Calculated properties

When gaseous SnMe3(SMe)⁻ (doublet, anion of: (methanethiolato)trimethyltin) is calculated with ωB97X-D3(BJ) (remark: the ion is at best metastable), the Hirshfeld partial charge on tin is 0.24 e, the least positive Hirshfeld charge on one methyl ligand is -0.29 e, the most positive Hirshfeld partial charge among the CH3 ligands is -0.25 e, the Hirshfeld charge on the methanethiolato ligand is -0.46 e, the integrated spin density on the Sn atom (Hirshfeld partitioning) is 0.48 and the lowest Hirshfeld spin population among the CH3 ligands is 0.01.

When gaseous SnEtCl3⁺ (doublet, cation of: trichloro(ethyl)tin) is calculated with ωB97X-D3(BJ), the Hirshfeld partial charge on tin is 0.68 e, the sum of Hirshfeld atomic charges over the CH2CH3 ligand is 0.40 e, the Hirshfeld atomic charge of each Cl is -0.03 e, the integrated spin density on the Sn atom (Hirshfeld partitioning) is 0.16, the Hirshfeld-integrated spin density on the ethyl moiety is 0.65 and the integrated spin density on each Cl atom (Hirshfeld partitioning) is 0.06.

We ran ωB97X-D3(BJ) on gaseous SnMe(OMe)2⁻ (singlet, anion of: dimethoxo(methyl)tin) and found that its Hirshfeld partial charge on tin is 0.15 e, its Hirshfeld charge of the methyl ligand is -0.29 e and its charge on each OCH3 ligand (Hirshfeld) is -0.43 e.

When gaseous Sn(OtBu)⁻ (triplet, anion of: (tert-butoxo)tin) is calculated with ωB97X-D3(BJ), the Hirshfeld partial charge on tin is -0.48 e, the Hirshfeld charge on the tert-butoxide ligand is -0.52 e, the integrated spin density on the Sn atom (Hirshfeld partitioning) is 1.80 and the Hirshfeld spin density on the OtBu ligand is 0.20.

When gaseous Sn(SH)4 (name: tetrakis(sulfanyl)tin) is calculated with ωB97X-D3(BJ), the Hirshfeld partial charge on tin is 0.41 e and the Hirshfeld partial charge on each hydrosulfide ligand is -0.10 e.

We ran ωB97X-D3(BJ) on gaseous SnH3(OiPr)⁺ (doublet, cation of: trihydrido(isopropoxo)tin) and found that its Hirshfeld partial charge on tin is 0.65 e, its stockholder (Hirshfeld) charge on each H atom attached solely to the central Sn is -0.03 e, its Hirshfeld charge q(OiPr) is 0.44 e, its integrated spin density on the Sn atom (Hirshfeld partitioning) is 0.01, its Hirshfeld N_α − N_β for each terminal H on the central Sn is 0.01 and its net spin on the OCH(CH₃)₂ ligand by Hirshfeld partitioning is 0.97.

When gaseous SnCl2Br2⁻ (doublet, anion of: dibromodichlorotin) is calculated with ωB97X-D3(BJ), the Hirshfeld partial charge on tin is 0.31 e, the Hirshfeld atomic charge of each Cl is -0.31 e, the Hirshfeld atomic charge of each Br is -0.35 e, the integrated spin density on the Sn atom (Hirshfeld partitioning) is 0.36, the integrated spin density on each Cl atom (Hirshfeld partitioning) is 0.07 and the integrated spin density on each Br atom (Hirshfeld partitioning) is 0.25.

When gaseous Sn(NH2) (name: amidotin) is calculated with ωB97X-D3(BJ), the Hirshfeld partial charge on tin is 0.17 e, the Hirshfeld partial charge on the amido ligand is -0.17 e, the integrated spin density on the Sn atom (Hirshfeld partitioning) is 0.95 and the Hirshfeld spin population ρ_s(amido) is 0.05.

We ran ωB97X-D3(BJ) on gaseous SnCl3(OAc)⁺ (doublet, rearranged, cation of: (acetato)trichlorotin) and found that its Hirshfeld partial charge on tin is 0.70 e, its lowest Cl Hirshfeld atomic charge is -0.06 e, its most positive Hirshfeld charge on a single Cl atom is -0.03 e, its integrated spin density on the Sn atom (Hirshfeld partitioning) is 0.00, its min. Hirshfeld spin on one Cl atom is 0.00 and its highest Hirshfeld-partitioned spin population at a single Cl center is 0.01.

When gaseous SnCl2(NEt2)⁺ (singlet, in loosely held pieces, cation of: dichloro(diethylamido)tin) is calculated with ωB97X-D3(BJ), the Hirshfeld partial charge on tin is 0.59 e and the Hirshfeld atomic charge of each Cl is -0.23 e.

We ran ωB97X-D3(BJ) on gaseous Sn(SiH3)2⁻ (doublet, anion of: bis(silyl)tin) and found that its Hirshfeld partial charge on tin is -0.34 e, its Hirshfeld charge on each silyl ligand is -0.33 e, its integrated spin density on the Sn atom (Hirshfeld partitioning) is 0.78 and its Hirshfeld spin population on each silyl ligand is 0.11.

When gaseous SnMe2F2 (name: difluorodimethyltin) is calculated with ωB97X-D3(BJ), the Hirshfeld partial charge on tin is 0.71 e, the Hirshfeld group charge of each methyl ligand is -0.04 e and the Hirshfeld atomic charge of each F is -0.31 e.

When gaseous SnOCl2⁻ (doublet, anion of: dichlorooxotin) is calculated with ωB97X-D3(BJ), the Hirshfeld partial charge on tin is 0.25 e, the Hirshfeld partial charge on oxygen is -0.52 e, the Hirshfeld atomic charge of each Cl is -0.37 e, the integrated spin density on the Sn atom (Hirshfeld partitioning) is 0.35, the integrated spin density on the O atom (Hirshfeld partitioning) is 0.50 and the integrated spin density on each Cl atom (Hirshfeld partitioning) is 0.08.

When gaseous SnH(NMe2)2 (name: bis(dimethylamido)hydridotin) is calculated with ωB97X-D3(BJ), the Hirshfeld partial charge on tin is 0.36 e, the charge from Hirshfeld population analysis on the lone H bound to the central Sn is -0.10 e, the q_min (Hirshfeld, one NMe2 ligand) is -0.15 e, the maximum Hirshfeld group charge q(NMe2) of an individual dimethylamido ligand is -0.12 e, the integrated spin density on the Sn atom (Hirshfeld partitioning) is 0.52 and the spin population (Hirshfeld) of the terminal hydrogen attached to the central tin is 0.10.

We ran ωB97X-D3(BJ) on gaseous SnMe3I⁻ (doublet, anion of: iodotrimethyltin) and found that its Hirshfeld partial charge on tin is 0.26 e, its least positive Hirshfeld charge on one methyl ligand is -0.25 e, its most positive Hirshfeld partial charge among the CH3 ligands is -0.23 e, its Hirshfeld partial charge on iodine is -0.54 e, its integrated spin density on the Sn atom (Hirshfeld partitioning) is 0.52 and its lowest Hirshfeld spin population among the CH3 ligands is 0.04.

When gaseous Sn(OH)3⁺ (singlet, cation of: trihydroxotin) is calculated with ωB97X-D3(BJ), the Hirshfeld partial charge on tin is 1.15 e and the charge on each hydroxyl ligand (Hirshfeld) is -0.05 e.

We ran ωB97X-D3(BJ) on gaseous SnMeI2 (name: diiodo(methyl)tin) and found that its Hirshfeld partial charge on tin is 0.34 e, its Hirshfeld charge of the methyl ligand is -0.06 e, its Hirshfeld atomic charge of each I is -0.14 e, its integrated spin density on the Sn atom (Hirshfeld partitioning) is 0.57, its CH3 spin population (Hirshfeld) is 0.15 and its integrated spin density on each I atom (Hirshfeld partitioning) is 0.14.

When gaseous SnFI3⁻ (doublet, anion of: fluorotriiodotin) is calculated with ωB97X-D3(BJ), the Hirshfeld partial charge on tin is 0.28 e, the Hirshfeld partial charge on fluorine is -0.34 e, the Hirshfeld atomic charge of each I is -0.31 e, the integrated spin density on the Sn atom (Hirshfeld partitioning) is 0.27, the integrated spin density on the F atom (Hirshfeld partitioning) is 0.01 and the min. Hirshfeld spin on one I atom is 0.23.

When gaseous SnCl2(NMe3)⁺ (doublet, cation of: dichloro(trimethylamine)tin) is calculated with ωB97X-D3(BJ), the Hirshfeld partial charge on tin is 0.63 e, the Hirshfeld atomic charge of each Cl is -0.08 e, the Hirshfeld charge on the trimethylamine ligand is 0.54 e, the integrated spin density on the Sn atom (Hirshfeld partitioning) is 0.58, the integrated spin density on each Cl atom (Hirshfeld partitioning) is 0.15 and the Hirshfeld spin population on the trimethylamine ligand is 0.12.

We ran ωB97X-D3(BJ) on gaseous SnCl3(OSiMe3) (name: trichloro(trimethylsiloxo)tin) and found that its Hirshfeld partial charge on tin is 0.64 e, its Hirshfeld atomic charge of each Cl is -0.15 e and its Hirshfeld charge on the trimethylsiloxo ligand is -0.19 e.

When gaseous Sn(NMe2)4⁻ (doublet, anion of: tetrakis(dimethylamido)tin (TDMASn)) is calculated with ωB97X-D3(BJ), the Hirshfeld partial charge on tin is 0.46 e, the q_min (Hirshfeld, one NMe2 ligand) is -0.37 e, the maximum Hirshfeld group charge q(NMe2) of an individual dimethylamido ligand is -0.34 e, the integrated spin density on the Sn atom (Hirshfeld partitioning) is 0.42, the Hirshfeld spin population per dimethylamido ligand (lowest value) is 0.02 and the highest dimethylamido-group spin population (Hirshfeld) is 0.27.

We ran ωB97X-D3(BJ) on gaseous SnEt2Cl⁺ (singlet, cation of: chlorodiethyltin) and found that its Hirshfeld partial charge on tin is 0.81 e, its net Hirshfeld charge on each C2H5 ligand is 0.14 e and its Hirshfeld partial charge on chlorine is -0.08 e.

When gaseous SnO(OH)⁻ (singlet, anion of: hydroxooxotin) is calculated with ωB97X-D3(BJ), the Hirshfeld partial charge on tin is 0.07 e, the charge from Hirshfeld population analysis on the lone O bound to the central Sn is -0.68 e and the Hirshfeld charge on the OH ligand is -0.39 e.

We ran ωB97X-D3(BJ) on gaseous SnH3(NCO)⁻ (doublet, anion of: trihydrido(isocyanato)tin) and found that its Hirshfeld partial charge on tin is 0.10 e, its lowest H Hirshfeld atomic charge is -0.18 e, its most positive Hirshfeld charge on a single H atom is -0.14 e, its Hirshfeld charge on the isocyanato ligand is -0.64 e, its integrated spin density on the Sn atom (Hirshfeld partitioning) is 0.62 and its min. Hirshfeld spin on one H atom is 0.02.